{"compound": "P42/nmc HfO₂ with S replacing 1.56% of the anions", "system": "stress-free, Hf32O63S cell", "method": "r2SCAN+rVV10", "remark": "the tetragonal cell is distorted, and is tetragonal only on average; the cell is held, and may deform if free", "effective frequency of the polar lattice vibrations [1/cm]": 170}